First-principles data

According to r2SCAN, GaZn4Ag3 (P4/mmm) has a 4p orbital population per Ga atom (occupied states) of 2.7 and an EF-referenced center of mass of the occupied Ga 4p partial DOS of -4.38 eV.